Simulation summary

In the lab, NbRu (Pm-3m) shows a = 3.185 Å (β austenite, B2, high-temperature phase). When CsCl-type NbRu is calculated with r²SCAN, the volumetric mass density is 10.21 g/cc, the ⟨dNN⟩ is 2.736 angstrom, the lattice parameter a is 3.159 angstrom and the average of the 8 shortest interatomic distances from the Nb site is 2.736 angstrom.